Calculated properties

| Crystal | Symmetry | Theory | Result |
|---|---|---|---|
| Rb2CrCl5·H2O | Pnma, orthorhombic | r2SCAN+U | hole mass (along c) 5.9 m_e; hole mass (along a) 6.7 m_e; hole mass (along b) 46 m_e |
| Ga6Ca5O14 | Cmc21, orthorhombic | DFT (r2SCAN) | hole mass (along a) 3.5 m_e; hole mass (along b) 4.2 m_e; hole mass (along c) 9.0 m_e |